Crystal; Method; Remark; Result
single adatom of Mo on Ru(0001) with one quarter of its top-layer sites taken by Zr; RPBE; "not checked against measurements; the added element's arrangement is assumed"; lowest hopping diffusion barrier 1.974 eV
the gas-phase dissociative ionization e⁻ + Mn(MeCp)(CO) → Mn(CO) + MeCp⁺ + 2 e⁻; B2GP-PLYP-D3(BJ)//ωB97X-D3(BJ); "not checked against measurements; spin-contaminated; a ground state's spin is unsure; a ligand is only loosely held, with no true bond"; 0 K thermochemical limit for the reaction 10.46 eV